Calculated properties

Compound	Space group	Case	Functional	Remark	Result
otherwise H-terminated InN(0001̄)	-	reaction C2H5* + H* → C2H6(g) (recombinative desorption) at two neighbouring top atoms (N-C2H5 and N-H), θ_H = 0.75 ML, cell area 1.30 nm²	transition-state theory on HSE06-D3(BJ)//r2SCAN+rVV10	r2SCAN+rVV10 missed its lab check on barriers; a spin crossing wasn't calculated; its electronic state is in doubt	log10[k(400 °C)/s⁻¹] -13.3; log10[k(550 °C)/s⁻¹] -8.0; log10[k(700 °C)/s⁻¹] -4.3
solid Hf(C15H39N4Si3)(NHtBu) (C15H39N4Si3 has SMILES C[Si](C)(C)[N-]CCN(CC[N-][Si](C)(C)C)CC[N-][Si](C)(C)C)	-	molecular crystal, space group Cc, 2 formula units per primitive cell, hypothetical packing copied from the Zr analogue, an ordered model of a disordered crystal	r2SCAN+rVV10//rev-vdW-DF2	the same calculation in rev-vdW-DF2 missed its lab check on differences between like compounds	sublimation energy excluding zero-point and thermal contributions 138.6 kJ/mol; Δ_subH at 298 K 136.0 kJ/mol
gas-phase ligand-exchange reaction Pt(CH₃)₂(CO)₂ + GeH₄ → PtH(CH₃)(CO)₂ + GeH₃CH₃	-	-	ωB97X-D3(BJ)	-	new Pt–H bond length in the first product 1.60 Å; Mayer's bond order for the new platinum-hydrogen bond in the first-listed product 0.85; partial atomic charge (Hirshfeld) on Pt in product 1 0.19 e; distance between the newly bonded Ge and C atoms in the second product 1.95 Å; BO_Mayer(Ge–C) of the new bond in product 2 1.06; Hirshfeld (stockholder) charge on the second product's Ge atom 0.28 e
CH₃OH(ads) on O-precovered Ru(101̄5) with an O areal density of 8.9 × 10^14 cm⁻²	-	supercell area of 1.35 nm²	rev-vdW-DF2	the search may have missed a lower arrangement of the layer	nearest-neighbour O_ads–Ru_surf distance 2.19 Å; maximum C-H bond length within the adsorbate 1.10 Å; C-O bond length of the adsorbed species 1.45 Å; O-H bond length of the adsorbed species 0.99 Å
SiO₂/Si₀.₅Ge₀.₅(001) stack with the Si₀.₅Ge₀.₅ coherently strained to silicon	-	Si atom (bonded to 1 H at 1.48 Å, 2 O at 1.64 to 1.65 Å and 1 Si at 2.31 Å; bonded to the added H; 0.2 Å into the Si0.5Ge0.5 from the interface) at interstitial H (charge 0; spin moment 1 μB; 0.6 Å into the amorphous SiO2 from the interface) in a stack	HSE06 ΔSCF	atoms' shifts narrowly missed their lab check; one small model of the interface; the alloy is an ordered stand-in; the mean of any spin-split line; includes a wider rearrangement of the stack; the frozen core made Si's shifts 12% too large in test molecules	Si 2p BE shift (reference: mean line position inside defect-free Si₀.₅Ge₀.₅) 1.90 eV
hydroxylated MgO(111), with 13.1 bridging OH per nm², after replacing 6.6 OH per nm² by Br	-	0.92 nm² cell	HSE06//r2SCAN+rVV10	a rebuilt layer, which a real surface needn't reach	change in vacuum level on surface modification, aligned to the potential in the slab interior 4.54 eV
ZrSiO₄	I4₁/amd, #141	complex formed by substitutional F on the O site and the Si vacancy, 0 charge state, S = 1/2, symmetry close to Cs	DD-PBE0 on HSE06 geometries	-	N↑ − N↓ summed over all F atoms 0.00 electrons; N↑ − N↓ summed over all O atoms 1.02 electrons; N↑ − N↓ summed over all Si atoms 0.00 electrons; N↑ − N↓ summed over all Zr atoms -0.02 electrons
Ge(110), with one H on each top Ge atom, after adsorbing 4.4 O per nm²	-	reaction H2O(g) → O(surface) + H2(g), 1.36 nm² cell	rev-vdW-DF2//r2SCAN+rVV10	r2SCAN+rVV10 missed its lab check on metals	average ΔE of reaction over the coverage range from zero to the present coverage -0.31 eV
interstitial O atom in the vicinity of the a-Al₂O₃/a-In₃GaZn₂O₈ interface	-	site 6.2 Å deep on the a-In₃GaZn₂O₈ side of interface 2, coordination 1 In + 2 O for q = +2, 2 In + 1 Zn for q = -2	HSE06	one site in one model; the defect moves or rebonds away from this site; its depth differs with its charge; this method missed its lab check	U_eff = E(q+1) + E(q−1) − 2E(q) at q = 0 0.98 eV
Ru(CO) adsorbed on Ru/Si-terminated CsCl-type RuSi(110) precovered with 8.2 SiCl per nm²	-	0.97 nm² cell	r2SCAN+rVV10//rev-vdW-DF2	the same calculation in rev-vdW-DF2 missed its lab check on clean surfaces; the layer rearranges into a higher form than its reference, and a lower one may exist; the layer has a lower arrangement that the search missed; the search may have missed a lower arrangement of the layer; the layer is metastable	energy of formation from Ru(s), CH₄(g), H₂O(g) and H₂(g) -0.77 eV; E_ads − E_ads(clean surface), positive if weaker -3.49 eV
fluorinated α-Al2O3(0001), with 10.2 F per nm²	-	reaction Al(OiPr)3* → Al vacancy + Al(OiPr)3(g) at a top Al atom (originally bonded to 3 F and 3 O), in a rebuilt form of the surface, 1.37 nm² cell	r2SCAN+rVV10	not checked against measurements; the surface has many rebuilt forms, and lower ones may exist	desorption energy of the etching product 7.35 eV
β-Si3N4(0001) with 6.0 NH2 and 6.0 NH per nm²	-	band of the antisymmetric N-H stretch of NH2 bonded to Hf (the lower in wavenumber of 2 such; one mode per cell) at the reacting site before the step N-HfCl(NH2)2* + NH3 → N-Hf(NH2)3* + HCl (earlier: HfCl4 binds at N-H and loses Cl as HCl, then NH3 replaces the grafted group's Cl with NH2, releasing HCl (twice)), 1.5 nm² cell	GGA-PBEsol	not checked against measurements; rough, from few k-points	in-plane IR intensity per cell (x + y) 1.9 km/mol
a single Bi adatom on bare WC(0001), ending in W	-	-	RPBE	the same calculation in r2SCAN+rVV10 missed its lab check on barriers	activation energy for adatom hopping along the easiest direction 0.390 eV
C	Fd3̄m, #227	complex formed by Ge at a substitutional site and N at a substitutional site, global-minimum configuration found for each charge state	r²SCAN	-	min eig(Pij), elastic dipole tensor, q = -1, EF − E_VBM = 0 (positive for expansion) 16.5 eV; middle eigenvalue of the elastic dipole tensor, charge state -1, EF at the valence band maximum (positive for lattice expansion) 30.7 eV; P1 in the -1 charge state for EF = Ev (elastic dipole principal values ordered P1 ≥ P2 ≥ P3, positive for dilatation of the crystal) 63.7 eV
Al(CH₃)F₂* → Al(CH₃)F* + F* on Pt(111)	-	-	RPBE//rev-vdW-DF2	the top lies below the separated reactants or products	TS energy vs. gas-phase reactant 0.62 eV
GaAl₃P₄	P4̄3m, #215	Na at an interstitial site, ordered compound, μi set to the pure elements	HSE06	a lower state may be missing; not checked against measurements	formation energy with the Fermi level at midgap 1.18 eV; stable charge state q at midgap EF 1 e; formation energy (charge +1, Fermi level at VBM) 0.02 eV
the first transition state in the aqueous oxidation of the Ge-Ge bond of GeH2(OH)-GeH3 (a cluster model of germanium) by peracetic acid with HF	-	3 further explicit waters, etchant at 1 mol/L, its parts already together, multistep oxidation; at this point: Ge-O forms and 2 H transfers	B3LYP-D4/C-PCM	-	Ge–Ge_LG distance (LG: leaving group) 2.439 Å; imaginary-mode frequency νi (magnitude) 570 cm^-1; r(Ge–O, forming) 2.212 Å; angle between the forming bond and the leaving-group bond 92 degrees
aqueous oxidation of the Si-H bond of SiH2(CH3)-H (a cluster model of hydrogen-rich SiC or SiCO) by peracetic acid	-	concerted oxidation pathway, an alternative to the lowest one located, 3 additional explicit waters, etchant concentration 1 mol/L	PBE0-D3(BJ)/SMD//B3LYP-D4	this method missed its lab check	activation free energy at 25 °C (largest rise from the reactants or any earlier minimum) 128.2 kJ/mol
monoclinic HfO₂	-	complex formed by substitutional Sr on the Hf site and the O vacancy, oxygen site having 3 hafnium neighbours, mean distance 2.08 Å, excess of spin-up over spin-down worth 0 μB at charge 0 and 1 μB at charge -1	HSE06	the host also self-traps holes; such values missed their lab check	emission FWHM at 0 K for hole capture in charge state -1 0.52 eV
the hcp Ru(0001) / L12 Zr3Al(111) junction	-	listed from the bottom up, matched at 16:3 surface cells, strained by up to 0.4%, each crystal's close-packed rows turned from the last one's by 30°	GGA-PBEsol	the same calculation in r2SCAN missed its lab check; an idealized interface	Ru/Zr₃Al work of adhesion, Ru lower and Zr₃Al upper 4.58 J m-2
Ga-doped Al Σ5 (310)[001] symmetric tilt grain boundary (fcc)	-	solute on the Al site 1.3 Å away from the interface plane, boundary area of 1.01 nm² per solute atom	r²SCAN	this method missed its lab check	dopant or impurity segregation energy, bulk Al substitutional site as zero (negative if trapped) -0.26 eV
saturated AlN(101̄0) with one Al–OH bond per topmost Al and one N–H bond per topmost N	-	band of the Hf-Cl stretch of Cl bonded to Hf (2 modes per cell) at the reacting site after the step O-H* + HfCl4 → O-HfCl3* + HCl, 0.9 nm² surface cell	r2SCAN+rVV10	the product may have lower forms; less sure, as it couples to atoms that were held	intensity-weighted band center in the harmonic approximation 335 cm^-1; harmonic frequency ω of the deuterated analog (D for H) 341 cm^-1
amorphous Ga-Zn oxide (Ga:Zn = 1:1)	-	O atom (bonded to 2 Ga and 1 Zn; 2.37 Å from the defect) at an O vacancy (charge +2; the missing O was bonded to 2 Ga and 1 Zn; nearest metals Ga at 1.8 Å, Zn at 2.5 Å, Ga at 2.6 Å, Ga at 2.7 Å and Ga at 3.4 Å)	r²SCAN	not checked against measurements; a learned potential made the glass; includes a lasting rearrangement of the glass; without the cell's charged background, about 0.2 eV higher per unit of positive charge; with the core hole its sign may differ	initial-state O 1s core-level shift (CLS) from the mean O binding energy in the defect-free film 0.07 eV; O 1s binding energy shift in the initial-state approximation, relative to the same atom without the defect 0.36 eV
bixbyite In₂O₃	Ia3̄, #206	complex formed by substitutional Al on the In site and substitutional N on the O site, charge +2, C1 symmetry, local vibrational mode: the highest of 3 found about its light atoms, mainly a stretch of O-N	PBEsol at r2SCAN's lattice	its lab check passed, but had no case like this	ν_harm 1054 cm^-1
amorphous oxide of Ga and Zn in the atomic ratio 1:2	-	Ga atom (bonded to 4 O; 2.17 Å from the defect) at an O vacancy (charge +2; the missing O was bonded to 1 Ga and 2 Zn; nearest metals Zn at 1.9 Å, Ga at 2.2 Å, Zn at 2.6 Å, Ga at 3.2 Å and Ga at 3.9 Å)	LAK on r2SCAN geometries	such values missed their lab check; a learned potential made the glass; includes a lasting rearrangement of the glass	⁷¹Ga quadrupolar coupling constant C_Q 22.0 MHz
TiO₂(101) (anatase, clean surface)	-	C atom (bonded to 2 H, O and C) of intact adsorbed EtOH, surface concentration Γ = 0.86 nm⁻²	PBEsol ΔSCF on r2SCAN+rVV10 geometries	not checked against measurements	core-level C 1s binding-energy shift relative to C bonded to 2 H, O and C in gaseous EtOH -0.28 eV
MgZn₇Se₈	F4̄3m, #216	substitutional In on the Zn site, ordered alloy, 4-fold Se-coordinated 4b site, mean host bond length 2.47 Å, pure-element chemical potentials	r2SCAN with HSE06 band edges	not checked against measurements	formation energy with the Fermi level at midgap 0.34 eV; stable charge state q at midgap EF 1 e
B-Ta₂O₅	C2/c, #15	substitutional La on the Ta site	HSE06	a further charge may be stable	most positive thermodynamically stable charge state 2 e
the reaction CH4* → CH3* + H* on Co/Si-terminated CoSi(100) precovered with 6.8 CH3 per nm²	-	1.17 nm² cell	RPBE//rev-vdW-DF2	not checked against measurements; the layer rearranges into a higher form than its reference, and a lower one may exist	reaction energy at infinite separation of the adsorbed species 1.27 eV
Sn at the Σ5(001) twist GB in fcc Rh	-	substitutional at Rh site, 1.38 solute atoms/nm²	PBEsol + Landauer transport	the same calculation in r2SCAN missed its lab check on pure metals' clean boundaries; may not be converged	solute-induced increase in specific grain boundary resistance 0.070 fΩ m²; RA 0.491 fΩ m²; mean electron reflection probability 53.7 %; Landauer conductance per unit area 1.094 ×10¹⁵ S/m²
the reaction Ir(CO)2* → Ir(CO)* + CO* on Ir(100)	-	-	r2SCAN+rVV10//rev-vdW-DF2	the same calculation in rev-vdW-DF2 missed its lab check; DFT didn't follow the whole path	ETS − EIS, with the adsorbed reactant as initial state 0.09 eV
GeO₂(110) (rutile, initially clean) following 1:2 O-to-Cl exchange of 0.9 O/nm²	-	reaction O(surface) + Cl2(g) → 2 Cl(surface) + 1/2 O2(g), 1.07 nm² supercell	RPBE//r2SCAN+rVV10	not checked against measurements; sensitive to the slab's thickness	average ΔE of reaction over the coverage range from zero to the present coverage 0.10 eV